{"compound": "SiBiTe3", "space_group": "R-3, #148", "system": "2D sheet, 2L", "method": "r²SCAN", "CBM depth below vacuum [eV]": 3.86}
{"compound": "Hg2ZnSTe2", "space_group": "I-4m2", "system": "(100) surface, 6.5 Å film", "method": "GGA-PBEsol", "CBM depth below vacuum [eV]": 4.25}
{"compound": "Ga3Al2As5 (100)", "space_group": "I-4m2, #119", "system": "8.0 Å thick film", "method": "DFT-LDA", "CBM depth below vacuum [eV]": 4.12}
{"compound": "CaTi2WO8 (100)", "space_group": "C2/m, #12", "system": "10.5 Å thick film", "method": "GGA-PBEsol", "CBM depth below vacuum [eV]": 5.02}
{"compound": "Be2H3BO5", "space_group": "P1, #1", "system": "2D sheet, 1-layer", "method": "optPBE-vdW", "remark": "doubtful", "CBM depth below vacuum [eV]": 1.69}
{"compound": "MgCd3HgTe5 (010)", "space_group": "Cm, #8", "system": "4.6 Å thick film", "method": "GGA-PBEsol", "CBM depth below vacuum [eV]": 3.45}
{"compound": "Sb2STe2", "space_group": "P2/m, #10", "system": "2D sheet, 2L", "method": "r²SCAN+D3(BJ)", "CBM depth below vacuum [eV]": 4.66}
{"compound": "InAl4P4As (11-20)", "space_group": "R3m, #160", "system": "5.9 Å thick film", "method": "HISS", "CBM depth below vacuum [eV]": 4.81}